Calculated properties

| crystal | space group | system | theory | result |
|---|---|---|---|---|
| InGaAlP$_{3}$ | P3m1 | ε$_{biax}$ = +2% in the (0001) plane | DFT-PBEsol | energy relative to the unstrained structure 8.645 meV per atom; avg. in-plane stress (+ = tension) 3.127 GPa |
| wurtzite AlAs | P63mc | +2% biaxial strain in the (0001) plane | CHGNet 0.3.0 (machine-learned potential) | energy relative to the unstrained structure 3.462 meV per atom; avg. in-plane stress (+ = tension) 1.292 GPa |
| Mg$_{3}$ZnO$_{4}$ | Pmmm | sheared by +3.38% between the [001] and [100] axes | MACE-MPA-0 (machine-learned potential) | energy relative to the unstrained structure 2.378 meV per atom; tangential stress 2.311 GPa |
| MgZn5O6 | P-4m2 | +1.5% uniaxial strain along [100], other dimensions held | PET-OMAD-S (machine-learned potential) | energy relative to the unstrained structure 1.733 meV per atom; σ$_{uniaxial}$ (tensile > 0) 3.094 GPa |
| Al$_{5}$As$_{4}$Sb | I$\bar{4}$m2 | ε$_{biax}$ = -0.5% in the (001) plane | PBE+D3(BJ) | energy relative to the unstrained structure 0.392 meV per atom; avg. in-plane stress (+ = tension) -0.526 GPa |
| hexagonal WSi2 | P6222 | +2.4% biaxial strain in the (0001) plane, other dimensions held | SevenNet-l3i5 (machine-learned potential) | energy relative to the unstrained structure 19.89 meV per atom; avg. in-plane stress (+ = tension) 9.143 GPa |
| hexagonal GST-225 | P$\bar{3}$m1 | ε$_{biax}$ = -3% in the (0001) plane | rev-vdW-DF2 | energy relative to the unstrained structure 15.09 meV per atom; avg. in-plane stress (+ = tension) -2.542 GPa |
| Ta$_{2}$W$_{2}$Se$_{7}$Te | P1 | +1.6% axial strain in the [001] direction | r2SCAN+D3(BJ) | energy relative to the unstrained structure 1.386 meV per atom; σ$_{uniaxial}$ (tensile > 0) 1.804 GPa |